DFT results

HSE06 run on Ta₂Zr₂Mg₅ in Immm, No. 71 finished: formation enthalpy = 0.1 eV per atom